At the transition-state theory on rev-vdW-DF2//r2SCAN+rVV10 level, the reaction O-Zr(C5H5)(NMe2)2* + O3 → O-Zr(NMe2)2(C5H5O3)* (oxidant's insertion; following O-H* + ZrCp(NMe2)3 → O-Zr(C5H5)(NMe2)2* + HNMe2; the grafted Zr is bonded to one O of the surface) on α-cristobalite SiO2(101) with 4.9 single silanols per nm² (1.63 nm² cell) (remark: not checked against measurements; one determinant describes ozone poorly) shows a log10 of the rate in s⁻¹ per unoccupied site for gas-phase reactant at 1 Torr crossing the barrier at 100 °C of 3.0, a log10 of the rate in s⁻¹ per unoccupied site for gas-phase reactant at 1 Torr crossing the barrier at 200 °C of 2.6, a log10 of the rate in s⁻¹ per unoccupied site for gas-phase reactant at 1 Torr crossing the barrier at 300 °C of 2.3 and a log10 of the rate in s⁻¹ per unoccupied site for gas-phase reactant at 1 Torr crossing the barrier at 400 °C of 2.2.
According to transition-state theory on ωB97M-V//r2SCAN+rVV10, the reaction H2(g) + Cl* → H* + HCl(g) (exchange with a surface group; the two bonds swap partners) at a surface Si atom on Cl-covered Si(110) (1.25 nm² cell) (remark: not checked against measurements; a higher saddle may lie on the way; includes the strain of a crowded layer) has a log10 of the rate in s⁻¹ per unoccupied site for gas-phase reactant at 1 Torr crossing the barrier at 400 °C of -11.6, a log10 of the rate in s⁻¹ per unoccupied site for gas-phase reactant at 1 Torr crossing the barrier at 600 °C of -8.0, a log10 of the rate in s⁻¹ per unoccupied site for gas-phase reactant at 1 Torr crossing the barrier at 800 °C of -5.8 and a log10 of the rate in s⁻¹ per unoccupied site for gas-phase reactant at 1 Torr crossing the barrier at 1000 °C of -4.2.